We ran r2SCAN+rVV10 on Cd11 Pt1 Te16 Zn4 (I-42m, #121) and found that its bulk modulus is 45 GPa.